Simulation summary

crystal & symmetry & case & functional & wave-like tunneling fraction of the lattice thermal conductivity at 300 K from the Boltzmann transport equation in r2SCAN with the mass of one element altered [%] & four-phonon contribution to the total scattering rate of heat-carrying phonons at 300 K with one element's mass modified (BTE, r2SCAN) [%] & Λ$_{50}$ at 300 K (phonon BTE, r2SCAN, mass of one element changed) [nm] & κ$_{L}$ along a at 300 K (BTE, r2SCAN, one element's mass modified) [W m⁻¹ K⁻¹] & b-direction κ$_{ph}$ at 300 K from the Peierls–Boltzmann equation at the r²SCAN level, with one element assigned a different atomic mass [W m⁻¹ K⁻¹] & c-axis lattice thermal conductivity at 300 K from the Boltzmann transport equation in r2SCAN with the atomic mass of one element altered [W m⁻¹ K⁻¹] \\
\hline
chalcopyrite zinc germanium phosphide & - & temperature: 300, mass of: Zn, mass: 28.1 & Boltzmann equation in r2SCAN, with Zn's mass set to 28.1 & 0.53 & 6.3 & 446.0 & 42.57 & 42.57 & 45.94 \\
MgGa$_{12}$O$_{19}$ & #148 & temperature: 300, mass of: Mg, mass: 58.7 & Boltzmann equation in r2SCAN, with Mg's mass set to 58.7 & 9.12 & 14.1 & 79.8 & 7.15 & 7.15 & 7.80 \\
ordered Sc$_{0.2}$Al$_{0.8}$N & #160 & temperature: 300, grain: 20, mass of: Sc, mass: 69.7 & Boltzmann equation in r2SCAN, with Sc's mass set to 69.7 & 0.00 & 2.0 & 75.9 & 120.44 & 120.44 & 23.21 \\
AlAsO$_{4}$ (aluminum arsenate) & #109 & temperature: 300, grain: 20, mass of: As, mass: 27.0 & Boltzmann equation in r2SCAN, with As's mass set to 27 & 1.98 & 2.6 & 52.2 & 35.55 & 35.55 & 46.91 \\